First-principles data

| Crystal | System | Functional | Remark | Diffusion cross section at 100 eV [Å²] | Diffusion cross section at 300 eV [Å²] | Diffusion cross section at 1000 eV [Å²] | Diffusion cross section at 3000 eV [Å²] |
|---|---|---|---|---|---|---|---|
| an isolated pair of neutral S and Co atoms | lowest electronic state found, classical scattering by the repulsive part of the potential, by centre-of-mass energy | scalar-relativistic LDA | not checked against measurements | 2.79 | 1.74 | 0.904 | 0.425 |
| two-atom system of uncharged F and Nb in free space | lowest electronic state found, classical scattering, repulsive part of the potential, vs. center-of-mass energy | scalar-relativistic PBE0 | not checked against measurements | 2.68 | 1.65 | 0.845 | 0.383 |
| two-atom system of uncharged Li and B in free space | lowest electronic state found, classical scattering, repulsive part of the potential, vs. center-of-mass energy | scalar-relativistic CCSD(T) | not checked against measurements | 0.730 | 0.303 | 0.0867 | 0.0209 |
| two-atom system of uncharged K and Os in free space | lowest electronic state found, classical scattering, repulsive part of the potential, vs. center-of-mass energy | scalar-relativistic PBE0 | not checked against measurements | 4.19 | 2.64 | 1.46 | 0.761 |
| an isolated pair of neutral V and Re atoms | lowest electronic state found, classical scattering by the repulsive part of the potential, by centre-of-mass energy | scalar-relativistic r2SCAN | not checked against measurements | 3.82 | 2.57 | 1.51 | 0.821 |
| two-atom system of uncharged Ga and Ta in free space | lowest electronic state found, classical scattering, repulsive part of the potential, vs. center-of-mass energy | scalar-relativistic LDA | not checked against measurements | 4.43 | 2.84 | 1.62 | 0.916 |
| two-atom system of uncharged V and Au in free space | lowest electronic state found, classical scattering, repulsive part of the potential, vs. center-of-mass energy | scalar-relativistic PBE0 | not checked against measurements | 4.33 | 2.77 | 1.58 | 0.856 |
| an isolated pair of neutral C and Ar atoms | lowest electronic state found, classical scattering by the repulsive part of the potential, by centre-of-mass energy | scalar-relativistic MP2 | not checked against measurements | 2.07 | 1.11 | 0.440 | 0.168 |
| two-atom system of uncharged B and Tc in free space | lowest electronic state found, classical scattering, repulsive part of the potential, vs. center-of-mass energy | scalar-relativistic r2SCAN | not checked against measurements | 2.31 | 1.33 | 0.610 | 0.263 |
| two-atom system of uncharged Mn and Fe in free space | lowest electronic state found, classical scattering, repulsive part of the potential, vs. center-of-mass energy | scalar-relativistic LDA | not checked against measurements | 2.82 | 1.81 | 1.00 | 0.529 |
| an isolated pair of neutral In and Hg atoms | lowest electronic state found, classical scattering by the repulsive part of the potential, by centre-of-mass energy | scalar-relativistic LDA | not checked against measurements | 5.81 | 3.82 | 2.20 | 1.24 |
| isolated Tc⁰–Tc⁰ atom pair | lowest electronic state found, classical scattering, repulsive part of the potential, vs. center-of-mass energy | scalar-relativistic ωB97M-V | not checked against measurements | 4.35 | 2.96 | 1.76 | 0.942 |
| two-atom system of uncharged Mg and Ru in free space | lowest electronic state found, classical scattering, repulsive part of the potential, vs. center-of-mass energy | scalar-relativistic LDA | not checked against measurements | 3.47 | 2.07 | 1.02 | 0.486 |
| two-atom system of uncharged Be and As in free space | lowest electronic state found, classical scattering, repulsive part of the potential, vs. center-of-mass energy | scalar-relativistic PBE0 | not checked against measurements | 1.98 | 1.03 | 0.440 | 0.169 |
| two-atom system of uncharged Sc and Bi in free space | lowest electronic state found, classical scattering, repulsive part of the potential, vs. center-of-mass energy | scalar-relativistic ωB97M-V | not checked against measurements | 5.16 | 3.11 | 1.65 | 0.864 |
| two-atom system of uncharged H and Cu in free space | lowest electronic state found, classical scattering, repulsive part of the potential, vs. center-of-mass energy | scalar-relativistic CCSD(T) | not checked against measurements | 0.710 | 0.340 | 0.125 | 0.0378 |